Calculated properties

GaNiO$_3$ (Ibca, No. 73) was studied in r²SCAN+U, where its formation energy equals -1.52 eV per atom.
AlWO4 (P21/m) was studied in derived from DFT (r²SCAN), where its band gap of the r2SCAN run from which G0W0 starts equals 1.61 eV.
Within r²SCAN, Ga2B3 (P-3m1) is found to have a volume of 13.6 Å³ per atom.
Within r²SCAN+U, VNiO$_3$ (Cc, No. 9) is found to have a shear modulus of 91 GPa and a Young's modulus of 236 GPa.
Within r²SCAN, Mn3Zn2Ge5 (Cmcm) is found to have a volume of 17.9 Å³ per atom.
Within r²SCAN, IrAlSr$_2$S$_5$ (P2$_1$/c, No. 14) is found to have a volume of 24.1 Å³ per atom.
Within a photovoltaic cell's simulation (drift-diffusion, with HSE06's gap and AMSET on r²SCAN's bands), MgZn3Te4 (I-42m) (light: 520, lifetime: 1, gap: HSE06, bands: semilocal) is found to have a cell efficiency under the laser at 520 nm of 57.6 %, an open-circuit voltage under the laser at 520 nm of 1.64 V, a short-circuit current per watt under the laser at 520 nm of 414 mA/W and a fill factor under the laser at 520 nm of 85 %.
RuSb (P6$_3$/mmc, No. 194) was studied in r²SCAN+rVV10, where its density equals 9.84 g/cm³, its cohesive energy equals 4.84 eV/atom and its states at Fermi level equals 0.562 per eV per atom.
Within r²SCAN, Hf3Mn2GaN (Imma) is found to have a volume of 15.3 Å³ per atom.
Within r²SCAN, CoMg$_2$O$_4$ (Fd$\bar{3}$m, No. 227) is found to have a largest atomic moment of 3.02 μB, a magnetisation of 0.00 T and a lead of parallel spins over the best other order of -58 meV per magnetic atom.
Within r²SCAN+U, MnScTiO5 (Pnma) is found to have a calculated least direct gap of 1.68 eV.
PdTi$_2$BaAs$_4$ (Pbcm, No. 57) was studied in r²SCAN, where its magnetic moment equals 0.00 μB per atom.